First-principles data

According to rSCAN, NaInFe4O8 [F-43m] (remark: not the ground state; doubtful) has a net spin moment of 1.43 μB per atom. At the GGA-PBE level, Mn2PF [Pm] shows a net spin moment of 0.00 μB per atom.